Computed values

AlN (aluminum nitride), Pt<sub>Al</sub> defect, charge -3, atom: Al with 4 N at 1.88 to 1.99 Å and 1 Pt at 2.45 Å, 2.4 Å from the defect by PBEsol ΔSCF on r2SCAN geometries (remark: such values missed their lab check, which had only other elements) -> Al 2p core-level shift relative to the perfect crystal -1.71 eV
corundum (alumina), Cl<sub>O</sub>–F<sub>O</sub> complex, charge 0, atom: Al with 2 O at 1.80 to 1.86 Å, 1 F at 1.88 Å and 1 Cl at 2.23 Å, 1.3 Å from the defect by PBEsol ΔSCF on r2SCAN geometries (remark: such values missed their lab check, which had only other elements) -> Al 2p core-level shift relative to the perfect crystal -0.81 eV